DFT results

Crystal & Symmetry & System & Functional & Remark & Result \\
\hline
Mn-doped Ir(100) (one substitutional Mn in the topmost layer) & - & - & rev-vdW-DF2 & this method missed its lab check on pure metals; the real surface reconstructs, unlike this one & substitutional formation energy referenced to a free Mn atom and solid Ir -4.54 eV; segregation energy relative to the equivalent site 3.8 Å below the surface (negative if this site is favored) -0.17 eV \\
wurtzite GaN & P63mc & Mn on Ga's site, neutral, 4 unpaired electrons & DFT (PBEsol) & from a small supercell, whose images affect the defect strongly; sensitive to a small gap between the defect's levels & radial force constant k$_{r}$ between Mn and each of its 3 nearest N neighbours 6.4 eV/Å²; Mn–N stretching force constant for the 4th nearest N atom 5.1 eV/Å² \\
NiAl & Pm$\bar{3}$m & S at an interstitial site (S$_\text{i}$), in equilibrium with S$_{2}$ at 1 bar, compound phases excluded & DFT (r2SCAN) & not checked against measurements & log10 of the sulfur solubility (atoms per host atom) at 100 °C -53.7; log10 of the sulfur solubility (atoms per host atom) at 400 °C -31.6; log10 of the sulfur solubility (atoms per host atom) at 800 °C -21.3 \\
H_i point defect near the interface of a-Al$_{2}$O$_{3}$ on a-InGa$_{3}$Zn$_{2}$O$_{8}$ & - & 5.7 Å from interface 2 in a-Al$_{2}$O$_{3}$, bonded to 1 O for q = +1 and to 2 Al for q = -1 & TASK & one site in one model; shallow levels aren't counted & stable defect charge from VBM to CBM of amorphous InGa$_{3}$Zn$_{2}$O$_{8}$ 1 e \\
surface obtained by adsorbing 5.4 HCl per nm² on bare a-Al$_{2}$O$_{3}$ & - & A = 1.11 nm² per surface cell & r2SCAN+rVV10 & a rebuilt layer, which a real surface needn't reach; from a provisional projection; one patch of a glass that a learned potential made & mean ICOHP for H-O pairs where the added H binds to 1 O -8.96 eV; avg. H-O bond order from ICOBI, added H on 1 O 0.75 \\
the gas-phase silylation Ir(CH2CHCH2)(CO)3 + SiH4 → Ir(SiH3)(CO)3 + CH3CHCH2 & - & - & r2SCAN-D4 on a saddle from the learned potential OrbMol-v2 & not checked against measurements; DFT didn't confirm this saddle & electronic energy of the transition state for step 1 of 2 on the singlet pathway relative to the separated reactants 41.4 kJ mol⁻¹ \\
amorphous indium gallium oxide with an atomic In:Ga ratio of 3:1 & - & O atom (bonded to 4 In; 3.08 Å from the defect) at interstitial H (charge +1; as a hydroxyl; nearest metals In at 2.6 Å, In at 2.6 Å, Ga at 2.8 Å, In at 2.8 Å and In at 3.2 Å) & HSE06 on r2SCAN geometries & such values missed their lab check; a learned potential made the glass; includes a lasting rearrangement of the glass & ¹⁷O NMR quadrupolar coupling parameter C_Q -2.34 MHz \\
amorphous In-Ga-Zn-O (In:Ga:Zn = 1:1:2) & - & O atom (neighbours Zn at 1.99 Å (which has 4 O), In at 2.07 Å (5 O), In at 2.13 Å (6 O), Ga at 2.25 Å (5 O)), pristine, quenched model 3, 1 eV broadening, energies calibrated against the measured ZnO peak & r2SCAN with half a core hole & not checked against measurements; a learned potential made the glass & σ$_{peak}$ (O K-edge absorption, 1st of 2 peaks) 1.23 Mb; O K-edge XANES peak height (absolute cross section, 2nd of 2 peaks) 1.05 Mb \\